A C atom (in C9H21O3Ti; bonded to H, O and 2 C; one of 3 alike) of the adsorbed product of the step O-H* + Ti(OiPr)4 → O-Ti(OiPr)3* + iPrOH on hydroxylated m-HfO2(-111) with 2.3 terminal OH, 2.3 bridging OH and 2.3 H2O per nm² (coverage 0.76 per nm²) was studied in r2SCAN on r2SCAN+rVV10 geometries (remark: the product may have lower forms), where its ground-state QTAIM charge of C equals 0.53 e, its Bader atomic charge q(C) in the core-hole final state, hole charge counted equals -0.54 e, its adsorbate's uptake of Bader electrons in response to core ionisation (overstates the charge transfer) equals 0.15 and its initial-state C 1s CLS range over like atoms (max − min) equals 0.31 eV.

Within r2SCAN on r2SCAN+rVV10 geometries, a C atom (bonded to 3 H and C; 3.5 Å above the adsorbate-free surface's top heavy atom; one of 3 alike) of intact adsorbed Si(OEt)4 on bare (0001)-oriented β-Si3N4 surface (coverage 0.67 per nm²) (remark: the surface is metastable, as it has a lower form; partly dissociated, with a bond stretched by over 18%) is found to have a ground-state QTAIM charge of C of 0.05 e, a Bader atomic charge q(C) in the core-hole final state, hole charge counted of -1.09 e, an adsorbate's uptake of Bader electrons in response to core ionisation (overstates the charge transfer) of 0.10 and an initial-state C 1s CLS range over like atoms (max − min) of 0.17 eV.